Calculated properties

r2SCANh run on Ag2POF5 (space group No. 44) finished: calculated min. direct gap = 3.397 eV
DFT-LDA run on RbPbIrH6 (rubidium lead iridium hydride) (space group No. 156) finished: formation energy = -0.34 eV atom⁻¹
HSE06 hybrid DFT run on ordered AuGaSe0.5Te1.5 (space group No. 5) (remark: doubtful: the gap is so narrow that the bands may be inverted) finished: hole effective mass mh* harmonically averaged over directions = 0.062 m0
DFT-LDA run on ordered SnS0.5Se0.5Te (space group No. 156) finished: density of electronic states g(E) within roughly 0.2 eV on either side of the Fermi level = 0.408 states/eV per atom
DFT (PBEsol) run on Sr-Au-Zn-Sn compound SrAu2ZnSn (space group No. 119) finished: incompressibility = 73 GPa
DFT (PBEsol) run on CsLaSe2 (cesium lanthanum selenide) (space group No. 166) finished: calculated min. direct gap = 2.318 eV
HSE06 hybrid DFT run on Ge2ClF5 (space group I4mm) finished: calculated E_gap = 4.46 eV
r2SCAN meta-GGA run on Ca2SnSe3 (calcium tin selenide) (space group No. 71) finished: average electronic part of the relative permittivity = 8.981, orientationally averaged refractive index in the long-wavelength limit = 2.997
r2SCAN meta-GGA run on ordered In0.25Ga0.75P0.25Sb0.75 (space group No. 156), keeping the InGa3PAs3 lattice finished: lowest optical phonon frequency at Γ (imaginary shown as negative) = -26.42 cm-1
r2SCAN+D3(BJ) run on Hf2TiSeS5 (space group No. 8) (remark: doubtful: the cell and its end members may not have kept one structure) finished: mixing energy relative to Hf2TiS6 and Hf2TiSe6 in the C2/m structure = 3.327 meV per atom
RPA@r2SCAN run on Hf2Cr3Pt (space group R-3m) finished: formation energy = -0.35 eV atom⁻¹
DFT (PBEsol) run on Zr8FeNiCo2 (space group P422) finished: density of electronic states g(E) within roughly 0.4 eV on either side of the Fermi level = 1.221 states/eV per atom, isotropic shear modulus μ (Hill approximation) = 25.33 GPa, Hill-averaged Young's modulus = 71.07 GPa, max. Γ phonon freq. (computed cell) = 242.5 cm-1, mixing energy relative to Zr4FeCo and Zr4NiCo in the I422 structure = 5.609 meV per atom, Hill-averaged Poisson ratio = 0.403
SCAN+rVV10 run on TiF (titanium fluoride) (space group No. 166), pressurized to 6 GPa finished: volume per atom = 12.1 Å³/atom
DFT (PBEsol) run on TaCrC (space group P3m1), +1.5% biaxial strain in the (11-20) plane finished: lowest optical phonon frequency at Γ (imaginary shown as negative) = 192.9 cm-1
PET-OMat-S (machine-learned potential) run on Rh-Cu compound RhCu7 (space group No. 225) finished: isotropic shear modulus μ (Hill approximation) = 52.89 GPa, Hill-averaged Young's modulus = 142.4 GPa, elastic tensor component C11 = 189.3 GPa, elastic tensor component C12 = 137.5 GPa, elastic tensor component C44 = 85.03 GPa, Hill-averaged Poisson ratio = 0.347
DFT-LDA run on Ba-Au-Zn compound Ba2Au2Zn (space group No. 71) finished: density of electronic states g(E) within roughly 0.2 eV on either side of the Fermi level = 0.497 states/eV per atom
sX-LDA run on Hf2Zr3Rh (space group R-3m) finished: calculated E_gap = 0.00 eV
DFT (PBEsol) run on Cu2ZnSnS3Se (space group No. 1), +2% [010] uniaxial strain finished: E_strain = 1.270 meV per atom, uniaxial stress (+ tensile, − compressive) = 1.029 GPa
r2SCAN meta-GGA run on K2CdSnS4 (potassium cadmium tin sulfide) (space group No. 82) finished: calculated min. direct gap = 2.368 eV
r2SCAN meta-GGA run on LuTaS4 (lutetium tantalum sulfide) (space group No. 15) finished: calculated E_gap = 0.73 eV
DFT-LDA run on Ca3BiBrCl2 (space group P4/mmm) finished: electron effective mass m* = 0.39 m0
DFT (PBEsol) run on Sc3WRu4 (space group P4/mmm) finished: calculated E_gap = 0.00 eV
rVV10 run on ordered In0.5Ga0.5S0.5Te0.5 (space group No. 164) (remark: without LO-TO splitting) finished: ω_max(Γ) = 247 cm-1
PET-OMAD-S (machine-learned potential) run on Ge3C (space group C2/m) finished: incompressibility = 102 GPa
HSE06 hybrid DFT run on Co-Pd-Au-In compound CoPdAu2In (space group No. 156) (remark: not the ground state) finished: magnetization M = 0.43 Bohr magnetons per atom
DFT-LDA run on ordered NbAs0.25P0.75 (space group No. 25), (001) biaxial strain, ε∥ = -4.5%, ε⊥ = 0 finished: density of electronic states g(E) within roughly 0.2 eV on either side of the Fermi level = 0.200 states/eV per atom
HSE06 hybrid DFT run on ordered AgScS1.5Se0.5 (space group No. 5) finished: calculated min. direct gap = 3.089 eV
HSE06 hybrid DFT run on NaAgF6 (space group R-3), +1% uniaxial strain along [1-100] finished: calculated E_gap = 3.61 eV
HISS run on Ti-Ta compound TiTa4 (space group No. 166), (0001) biaxial strain, ε∥ = -3.6%, ε⊥ = 0 finished: density of electronic states g(E) within roughly 0.2 eV on either side of the Fermi level = 0.945 states/eV per atom, E_strain = 74.92 meV per atom, mean in-plane stress (negative in compression) = -20.05 GPa
r2SCAN+D3(BJ) run on H (space group No. 139), pressurized to 3 GPa finished: lowest optical phonon frequency at Γ (imaginary shown as negative) = 279.7 cm-1
DFT-LDA run on HfZrCO (space group No. 123) finished: lowest optical phonon frequency at Γ (imaginary shown as negative) = 166.4 cm-1
DFT (PBEsol) run on wurtzite CdSe (space group P63mc) finished: mean phonon thermal conductivity κph at a temperature of 300 K = 7.949 W/mK, κL (⊥ c, 300 K) = 7.806 W/mK, κph ∥ c at 300 K = 8.233 W/mK, Tr(κL)/3 at 300 K with zero isotopic mass variance = 8.165 W/mK [observed: thermal conductivity = 9 W/(m K) (300 K, approximate), thermal conductivity = 6.2 W/(m K) (hexagonal, point group 6mm, single crystal, in the basal plane, 293 K), thermal conductivity = 6.9 W/(m K) (hexagonal, single crystal, along c)]